Simulation summary

* Ge2SiSn (P3m1, trigonal), P3m1 ordering, 25% unlike pairs: PBEsol electronic density of states near the Fermi level (within about 0.4 eV) 0.090 states/eV per atom, E − E(P31m ordering) 2.463 meV/atom
* C6Hf5Nb (C2/m, monoclinic), +1.2% equibiaxial strain in (001): PBE electronic density of states near the Fermi level (within about 0.4 eV) 0.190 states/eV per atom, E_strain 5.970 meV/atom, mean in-plane normal stress in the tension-positive convention 6.422 GPa
* HfZr2TiN4 (Cccm): PBEsol electronic density of states near the Fermi level (within about 0.4 eV) 0.350 states/eV per atom, E − E(I4/mmm ordering) -8.631 meV/atom
* NbSiC2 (P3m1), +1.6% biaxial strain in the (0001) plane, other dimensions held: LDA electronic density of states near the Fermi level (within about 0.4 eV) 0.365 states/eV per atom
* NbReS4 (P-3m1, trigonal): PBE+D3(BJ) electronic density of states near the Fermi level (within about 0.4 eV) 0.696 states/eV per atom, spin polarization ratio near the Fermi energy 6.66 %, largest on-site spin moment 0.334 μ_B
* AlC2Ta3 MAX phase, uniaxial [0001] strain of +3%, laterally clamped: LDA electronic density of states near the Fermi level (within about 0.4 eV) 0.193 states/eV per atom, uniaxial stress σ (positive in tension) 11.16 GPa
* SSe7Sn4 (P3m1, trigonal), at the lattice parameters of W4SSe7: PBE+D3(BJ) electronic density of states near the Fermi level (within about 0.4 eV) 0.640 states/eV per atom
* AlGa7N2Sb6 (R3m, rhombohedral): r2SCAN electronic density of states near the Fermi level (within about 0.4 eV) 0.129 states/eV per atom
* P3Si5Zr4 (Pm, monoclinic): LDA electronic density of states near the Fermi level (within about 0.4 eV) 0.370 states/eV per atom
* MoTa (I41/amd, tetragonal): LDA electronic density of states near the Fermi level (within about 0.4 eV) 0.818 states/eV per atom
* B2NP (P3m1, trigonal), under 6 GPa pressure: PBE+D3(BJ) electronic density of states near the Fermi level (within about 0.4 eV) 0.226 states/eV per atom
* CrN (I4/mmm, tetragonal), uniaxial [001] strain of +2%, laterally clamped: revPBE (remark: doubtful) electronic density of states near the Fermi level (within about 0.4 eV) 0.519 states/eV per atom
* B2SiV5 T2 phase, +1% equibiaxial strain in (001): PBEsol electronic density of states near the Fermi level (within about 0.4 eV) 0.493 states/eV per atom, E_strain 3.525 meV/atom, mean in-plane normal stress in the tension-positive convention 5.162 GPa
* Ir2S7Sr3 (C2/m, monoclinic): PBE electronic density of states near the Fermi level (within about 0.4 eV) 0.492 states/eV per atom
* PtSb3Sc5 (P63/mcm, hexagonal): LDA electronic density of states near the Fermi level (within about 0.4 eV) 0.943 states/eV per atom
* CrMnO7V2 (C2, monoclinic): r2SCAN electronic density of states near the Fermi level (within about 0.4 eV) 0.208 states/eV per atom, spin polarization ratio near the Fermi energy 99.88 %, largest on-site spin moment 4.283 μ_B
* Mg14SbSn (Amm2, orthorhombic), -2.4% equibiaxial strain in (001): PBEsol electronic density of states near the Fermi level (within about 0.4 eV) 0.435 states/eV per atom, mean in-plane normal stress in the tension-positive convention -2.244 GPa
* PtTi (P4/mmm, tetragonal): LDA electronic density of states near the Fermi level (within about 0.4 eV) 1.144 states/eV per atom
* Se2Te6V3W (P3m1, trigonal): rev-vdW-DF2 electronic density of states near the Fermi level (within about 0.4 eV) 0.542 states/eV per atom, spin polarization ratio near the Fermi energy -17.11 %, largest on-site spin moment 0.817 μ_B
* Co3S4 (Fd-3m, cubic), +2.25% (001) biaxial strain, out-of-plane dimension fixed: PBEsol electronic density of states near the Fermi level (within about 0.4 eV) 0.652 states/eV per atom, E_strain 14.29 meV/atom, mean in-plane normal stress in the tension-positive convention 7.082 GPa
* C2GePb3 (Cmc21, orthorhombic): TPSS electronic density of states near the Fermi level (within about 0.4 eV) 0.359 states/eV per atom
* GePt2 (Pnma, orthorhombic): r2SCAN electronic density of states near the Fermi level (within about 0.4 eV) 0.223 states/eV per atom
* FeLi3N2 (Ibam, orthorhombic), under 4 GPa pressure: r2SCAN electronic density of states near the Fermi level (within about 0.4 eV) 0.355 states/eV per atom, spin polarization ratio near the Fermi energy 14.19 %, largest on-site spin moment 1.425 μ_B
* TaNb2Ru9 (Cmmm), +1.6% biaxial strain in the (100) plane, other dimensions held: PBEsol electronic density of states near the Fermi level (within about 0.4 eV) 1.167 states/eV per atom, E_strain 14.76 meV/atom, mean in-plane normal stress in the tension-positive convention 10.44 GPa